Computed values

* c-boron nitride, boron-site beryllium neighboring boron-site beryllium (Be_B–Be_B), charge -1, spin 1/2, about C2v symmetry, nucleus: B with 4 N at 1.49 to 1.58 Å, 1.49 Å from the atom with the most spin, mean of 2 alike: HSE quadrupole coupling eQVzz/h of ¹¹B -0.57 MHz, field-gradient asymmetry η 0.04, net spin on the atom (in its Voronoi cell) -0.007 electrons, net s spin on the atom (in its PAW sphere) -0.003 electrons, net p spin on the atom (in its PAW sphere) -0.011 electrons